DFT results

formula & symmetry & system & method & remark & result \\
\hline
Na$_{8}$Tl$_{7}$Ni$_{8}$GeF$_{48}$ & C2, no. 5 & (11$\bar{1}$) surface & r2SCAN & may be polar & γ$_{surf}$ 0.46 J/m2 \\
SnTe$_{5}$ & C2, no. 5 & - & r2SCAN & - & compression modulus 31 GPa \\
TiMoTc$_{2}$ & Fm$\bar{3}$m, no. 225 & - & r2SCAN & - & shear modulus G 128 GPa; modulus of elasticity in tension 331 GPa \\
LaMgNi$_{2}$Ge$_{2}$ & P$\bar{3}$m1, no. 164 & (10$\bar{1}$2) surface & PET-MAD & - & adsorption energy of intact NH$_{3}$ from a machine-learned potential, with geometries optimized by the same potential -0.94 eV \\